formula, symmetry, method, average volume per atom [Å3/atom]
half-Heusler GeInLi, -, r2SCAN, 21.0
DyGe2Pt2, #139, r2SCAN, 18.4
SrCoF4, I41/a, r2SCAN+U, 14.3
K2Y(CO3)(PO4), P21/m, r2SCAN, 16.6